Computed values

[r2SCAN+rVV10] bare Ru(0001) slab, tricarbonyl(trimethylenemethane)ruthenium adsorbed on a full inhibitor layer of p-toluidine (bound by toluidine → C7H8N* + ½ H2; 1.9 per nm²), 1.57 nm² cell (remark: it binds more strongly between the inhibitors): minimum interatomic distance between O of the adsorbed molecule and H of the inhibitor layer = 2.51 Å, precursor Ru height above the top non-hydrogen atom of the undisturbed layer = 2.8 Å, net QTAIM (Bader) charge of the adsorbed species = -0.03 e
[r2SCAN+rVV10] bare W(110) slab, Hf(NO3)4 adsorbed on a full inhibitor layer of butanethiol (bound by BuSH → C4H9S* + ½ H2; 6.1 per nm²), 1.48 nm² cell (remark: the adsorbed precursor is ionized, so this holds only at about one per cell): minimum interatomic distance between O of the adsorbed molecule and H of the inhibitor layer = 2.54 Å, precursor Hf height above the top non-hydrogen atom of the undisturbed layer = 3.8 Å, net QTAIM (Bader) charge of the adsorbed species = -0.43 e